According to DFT (PBEsol), TiTaNb4N6 in P-6m2 (remark: without LO-TO splitting) has a highest phonon wavenumber at q = 0 (without LO–TO splitting) of 674 cm^-1.

According to PET-MAD-S 1.6+D3(BJ) (machine-learned potential), Fr2CdH4 in I4/mmm (+3.6% shear strain between [001] and [110]) (remark: doubtful: it relaxed to a cell whose proportions differ from the given one's by over 8%; without LO-TO splitting) has a highest phonon wavenumber at q = 0 (without LO–TO splitting) of 1168 cm^-1.

According to r2SCAN meta-GGA, monoclinic ordered MgS₀.₂₅Te₀.₇₅ in Cm ((001) biaxial strain, ε = -2%) (remark: without LO-TO splitting) has a highest phonon wavenumber at q = 0 (without LO–TO splitting) of 337 cm^-1.

According to DFT (PBEsol), rhombohedral HgSnCs₂Br₆ in R-3 (remark: doubtful: the smearing may have much effect on the result; without LO-TO splitting) has a highest phonon wavenumber at q = 0 (without LO–TO splitting) of 131 cm^-1.

According to PET-MAD-S 1.6+D3(BJ) (machine-learned potential), rhombohedral Mg₄RbSb₃ in R-3m (remark: without LO-TO splitting) has a highest phonon wavenumber at q = 0 (without LO–TO splitting) of 315 cm^-1.

According to BEEF-vdW, tetragonal ordered IrGa₀.₅Al₀.₅ in P4/mmm (remark: without LO-TO splitting) has a highest phonon wavenumber at q = 0 (without LO–TO splitting) of 357 cm^-1.

According to r2SCAN+D3(BJ)-ATM, tetragonal ZnAg₂SiSe₄ in I-42m (using the Ag₂ZnSiS₄ cell parameters) (remark: without LO-TO splitting) has a highest phonon wavenumber at q = 0 (without LO–TO splitting) of 487 cm^-1.

According to DFT (PBEsol), tetragonal RuNbTa₂ in P4/mmm ((100) biaxial strain, ε = -1.5%) (remark: without LO-TO splitting) has a highest phonon wavenumber at q = 0 (without LO–TO splitting) of 264 cm^-1.

According to SevenNet-l3i5 (machine-learned potential), hexagonal GaCuMn in P6₃/mmc ((11-20) biaxial strain, ε = +2.4%) (remark: without LO-TO splitting) has a highest phonon wavenumber at q = 0 (without LO–TO splitting) of 228 cm^-1.

At the DFT (PBEsol) level, Ta2WSi6 in C222 (remark: without LO-TO splitting) shows a highest phonon wavenumber at q = 0 (without LO–TO splitting) of 429 cm^-1.

According to r2SCAN meta-GGA, trigonal PtLaSbO₆ in P312 ((0001) biaxial strain, ε = -0.8%) (remark: without LO-TO splitting) has a highest phonon wavenumber at q = 0 (without LO–TO splitting) of 683 cm^-1.

At the DFT (PBEsol) level, TiGa2Al in I-4m2 (remark: without LO-TO splitting) shows a highest phonon wavenumber at q = 0 (without LO–TO splitting) of 297 cm^-1.

At the HSE06 hybrid DFT level, rhombohedral ordered Sn₀.₅Ge₀.₁₂₅Si₀.₃₇₅ in R3m (remark: without LO-TO splitting) shows a highest phonon wavenumber at q = 0 (without LO–TO splitting) of 457 cm^-1.

According to r2SCAN meta-GGA, rhombohedral Sn₂AsI in R-3m (remark: without LO-TO splitting) has a highest phonon wavenumber at q = 0 (without LO–TO splitting) of 138 cm^-1.

According to HSE06 hybrid DFT, cubic AgPd₂Sb in Fm-3m (remark: without LO-TO splitting) has a highest phonon wavenumber at q = 0 (without LO–TO splitting) of 155 cm^-1.

At the DFT (PBEsol) level, Sr2Ag2AsPO8 in Amm2 (remark: without LO-TO splitting) shows a highest phonon wavenumber at q = 0 (without LO–TO splitting) of 984 cm^-1.